Computed values

According to MACE-MPA-0 (machine-learned potential), La3FeBi (space group R3m) (under biaxial strain of -1% in the (0001) plane) has a mean atomic volume of 29 A^3/atom.
According to r2SCAN+SOC, Ti3Mo (space group P4/nmm) has a mean atomic volume of 17 A^3/atom.